Computed values

With BEEF-vdW, we obtain for a La_Ti center (7-fold site) in Ti5Se4 (space group I4/m) (10% La) a density of states within about 0.4 eV of the Fermi level of 0.785 states/eV per atom.